## SrCd$_3$O$_4$ (Cmmm)
r2SCAN shifted to the HSE06 gap results
long-wavelength limit of the optical refractive index n$_∞$: 2.18
optical permittivity ε$_{opt}$: 4.74
589 nm refractive index: 2.37
birefringence Δn at long wavelengths: 0.015
Δn(589 nm): 0.020
direct absorption onset at α = 1 μm⁻¹: 2.21 eV

## RbTl$_2$AuO$_2$ (Pnnm)
r2SCAN+rVV10 shifted to the HSE06 gap results
long-wavelength limit of the optical refractive index n$_∞$: 2.42
optical permittivity ε$_{opt}$: 5.84
589 nm refractive index: 2.63
birefringence Δn at long wavelengths: 0.139
Δn(589 nm): 0.350
direct absorption onset at α = 1 μm⁻¹: 1.43 eV